Computed values

monoclinic ZrO2 (space group P21/c), Cl on O's site next to F on O's site, charge -1, spin 1/2, on the O site with 3 Zr at a mean 2.09 Å and the O site with 3 Zr at a mean 2.09 Å, about C1 symmetry, nucleus: Zr with 6 O at 2.09 to 2.37 Å and 1 Cl at 2.49 Å, with the most spin
functional: DD-PBE0 on HSE06 geometries
remark: hardly checked against measurements for such a metal; this charge is never the stable one; the orbital term is left out, and may be large; the isotropic part lacks core polarization
⁹¹Zr dipolar hyperfine term T (A∥ = a_iso + 2T): -11.0 MHz